Within DFT-r2SCAN, monoclinic Bi8Ti4O21 [C2] is found to have an electron mass (along b) of 2.1 m_e and an electron mass (along c) of 5.4 m_e.
Within r2SCAN+U, V2(PO4)(P2O7) [P-1] is found to have an electron mass (at 13° from b) of 15 m_e and an electron mass (at 5° from a) of 30 m_e.
Rb3ScNp2S6 [C2/m] was studied in r2SCAN+rVV10, where its electron mass (along b) equals 0.34 m_e, its electron mass (at 2° from a) equals 0.37 m_e and its electron mass (at 2° from the normal to the ab plane) equals 0.82 m_e.
Within r2SCAN+rVV10, K3LiU3S8 [R-3m] is found to have an electron mass (in the ab plane) of 3.1 m_e.
Within r2SCAN+rVV10, tetragonal Rb2HgI2F2 [I4/mmm] is found to have an electron mass (in the ab plane) of 0.68 m_e and an electron mass (along c) of 0.29 m_e.
Within DFT-r2SCAN, tetragonal LiPuOSe [P4/nmm] is found to have an electron mass (in the ab plane) of 2.6 m_e.
Within DFT-r2SCAN, monoclinic Sn3GeO5 [P21] is found to have an electron mass (at 10° from the normal to the ab plane) of 0.56 m_e, an electron mass (at 10° from a) of 0.70 m_e and an electron mass (along b) of 1.8 m_e.
Within r2SCAN+rVV10, triclinic C11H16N2O2SiW [P-1] is found to have an electron mass (at 20° from [110]) of 35 m_e.